DFT results

Q: What does DFT (r2SCAN) give for CsHgTaTe4 (I-4)?
A: The formation energy is -0.57 eV atom⁻¹.

Q: What does r²SCAN+rVV10 give for Sn2InTlS4 (P2/m)?
A: The total magnetic moment per atom is 0.00 μB/atom.

Task: estimate the DFT (PBEsol) result for B2 WTa.
Answer: PBEsol temperature derivative of pressure at constant volume and 300 K 4.20 MPa/K and magnitude of the average linear CTE at 300 K from PBEsol 5.4 ppm/°C

Task: estimate the DFT (r2SCAN) result for Zn2TeS (I-42d).
Answer: static dielectric constant ε0 10.0